crystal	space group	case	theory	remark	defect formation enthalpy ΔHf [eV]
orthorhombic ordered Sn0.25Si0.75O2	Cmmm	v_Si^{×} (site 2 of 2), supercell size: 24 atoms, reference: pure elements	PBE	doubtful: it includes the strain energy of another functional's geometry	12.92